Calculated properties

Formula; Space group; Functional; Shear modulus [GPa]; Young's modulus [GPa]
CsAlS2; C2/c; r²SCAN; 17; 42